{"compound": "Ti4AuAlN2", "space_group": "P-6m2, #187", "method": "DFT (r2SCAN)", "atomic volume [A^3/atom]": 13.2}